Calculated properties

## hexagonal BaGaAl in P-6m2
r2SCAN results
formation energy from the elements: -0.44 eV/atom

## monoclinic MgO8Cl2 in P21/c, neutral oxygen vacancy (V_O) (site 1 of 4), 44-atom simulation cell, with respect to the elemental phases
HSE06 results
energy of formation: 0.66 eV

## rhombohedral ScFe6Ge4 in R-3m
r2SCAN+rVV10 results
remark: not the ground state
DOS within ~0.4 eV of EF: 0.488 states/eV per atom
spin polarization near EF: -21.38 %
maximum local spin moment: 2.777 μ_B

## monoclinic Ba3Pd3Cu(001) slab in C2/m, 14.9-Å-thick slab
HSE06 results
work function: 2.40 eV

## orthorhombic HfZrO in Cmmm
r2SCAN results
DOS within ~0.4 eV of EF: 0.469 states/eV per atom
ΔH_mix relative to Zr2O (P42/mnm) and Hf2O (P42/mnm): 1.657 meV/atom

## Fe2MnGeN in I4/mcm
HSE06 results
remark: not the ground state
DOS within ~0.2 eV of EF: 0.208 states/eV per atom
spin polarization near EF: -6.04 %
maximum local spin moment: 3.076 μ_B

## HfGe2BiO8 in I-4m2, (100) surface, 10.2 Å film
mBEEF results
work function: 7.15 eV

## orthorhombic V5Ge(010) slab in Cmmm, 18.4-Å-thick slab
r2SCAN results
average distance from each atom to its closest neighbor: 2.545 angstrom
slab thickness d between the centres of the outermost atoms: 16.43 angstrom
smallest interatomic separation: 2.446 angstrom